Calculated properties

compound & space group & system & method & remark & result \\
\hline
Ag2 B2 S1 Se3 & C2 & - & r2SCAN & doubtful & hole eff. mass (directional harmonic avg.) 0.367 m0 \\
Sb1 Se2 & C2/m & - & r²SCAN+D3(BJ) & doubtful & hole eff. mass (directional harmonic avg.) 0.493 m0 \\
Hf1 S6 Sn1 Ti1 & P1 & - & rev-vdW-DF2 & doubtful & hole eff. mass (directional harmonic avg.) 0.868 m0 \\
Pb1 Sr5 Te6 & P-31m & - & mBJ & doubtful & hole eff. mass (directional harmonic avg.) 0.635 m0 \\
Rb2InGaAs2O & Cm & - & r2SCAN & doubtful & hole eff. mass (directional harmonic avg.) 0.406 m0 \\
Au1 Cl4 K5 & C2/m & - & r²SCAN+D3(BJ)+SOC & - & hole eff. mass (directional harmonic avg.) 2.051 m0 \\
Hf2 S10 Ti2 Zr1 & C2/m & atomically thin sheet, 1 layer & rev-vdW-DF2 & - & hole eff. mass (directional harmonic avg.) 0.208 m0 \\
K2AuAgO4 & Amm2 & - & HSEsol & doubtful & hole eff. mass (directional harmonic avg.) 2.327 m0 \\
C3 Hf1 Si2 & Imm2 & - & r2SCAN & - & hole eff. mass (directional harmonic avg.) 0.904 m0 \\
Ge1 Mg1 O4 Zn1 & Imma & - & HSE06 & doubtful & hole eff. mass (directional harmonic avg.) 1.340 m0 \\
Be1 S1 Te3 Zn3 & R3m & - & r2SCAN & - & hole eff. mass (directional harmonic avg.) 0.339 m0; GH 31.19 GPa; Young's modulus (Voigt–Reuss–Hill average) 79.36 GPa; maximum phonon frequency at Γ (simulation cell) 431.3 1/cm; ΔE_mix vs. P-43m BeZn3Te4 and P-43m BeZn3S4 51.42 meV per atom; Poisson's ratio νH in the Hill approximation 0.272 \\
Br7 I5 Pb4 Sr2 & Pm & - & TASK & - & hole eff. mass (directional harmonic avg.) 1.750 m0 \\
Sr2WO5 & C2 & - & PBEsol & doubtful & hole eff. mass (directional harmonic avg.) 3.036 m0 \\
Ge3S2I2 & C2/m & - & GAM & - & hole eff. mass (directional harmonic avg.) 0.222 m0 \\
LuScV2O8 & I-4 & - & PBEsol & doubtful & hole eff. mass (directional harmonic avg.) 1.871 m0 \\
Cu4Sb4Se3STe4 & Pm & - & r²SCAN+D3(BJ) & doubtful & hole eff. mass (directional harmonic avg.) 0.479 m0 \\
OsRuP4 & P2/m & - & BLYP & - & hole eff. mass (directional harmonic avg.) 0.380 m0 \\
Ba8CaSe3Te6 & P31m & - & rev-vdW-DF2 & - & hole eff. mass (directional harmonic avg.) 0.331 m0 \\
Ta2Ga2O2BrCl7 & P1 & - & r²SCAN+rVV10 & - & hole eff. mass (directional harmonic avg.) 0.780 m0 \\
W2S3Te & C2/m & sheet, 1 layer & r²SCAN+D3(BJ) & doubtful & hole eff. mass (directional harmonic avg.) 2.859 m0 \\
Al1 Ga2 In1 P3 Sb1 & Pm & - & HSE06 & - & hole eff. mass (directional harmonic avg.) 0.186 m0; ΔE_mix vs. Pm InGa3P3Sb and Pm InAl3P3Sb -11.65 meV per atom \\
B1 In3 P4 & Pmm2 & - & MVS & - & hole eff. mass (directional harmonic avg.) 0.225 m0 \\
Bi2 Ca1 O4 & R-3m & atomically thin sheet, 2 layers & LDA & - & hole eff. mass (directional harmonic avg.) 1.229 m0 \\
Ca1 O3 Sr2 & P-3m1 & - & optB86b-vdW & - & hole eff. mass (directional harmonic avg.) 0.840 m0 \\
Ca3 Ge2 S8 Sr1 & C2 & - & LMBJ & - & hole eff. mass (directional harmonic avg.) 1.114 m0 \\
Cs2 I4 Te1 & I4/mmm & - & r2SCAN & - & hole eff. mass (directional harmonic avg.) 4.454 m0 \\
K2Sb2STeSe2 & P1 & - & mBEEF & - & hole eff. mass (directional harmonic avg.) 0.961 m0 \\
Ca1 Cd2 P3 Sr1 & Cm & - & r2SCAN & - & hole eff. mass (directional harmonic avg.) 0.381 m0; ΔE_mix vs. C2/m Sr2Cd2P3 and C2/m Ca2Cd2P3 7.089 meV per atom \\
HfZr2S3Se3 & Cm & - & rev-vdW-DF2 & - & hole eff. mass (directional harmonic avg.) 0.291 m0 \\
Al2 Cs2 P2 S1 & C2/m & - & TM & - & hole eff. mass (directional harmonic avg.) 0.656 m0 \\
Cd1 S1 Se1 Te1 Zn2 & Cm & - & GLLB-SC & - & hole eff. mass (directional harmonic avg.) 0.270 m0 \\
Ga2 Mg1 Te4 & I-42m & - & optB86b-vdW & doubtful & hole eff. mass (directional harmonic avg.) 0.240 m0 \\